Within rev-vdW-DF2, RhCl3 adsorbed on Rh(100) (remark: a pose with a barely broken bond is lower; some starts fell apart, so it may be short-lived) is found to have a shortest adsorbate-surface Rh-Rh bond length of 2.46 Å, a nearest surface Rh distance from adsorbate Cl of 2.42 Å and a longest Rh-Cl bond length in the adsorbate of 2.36 Å.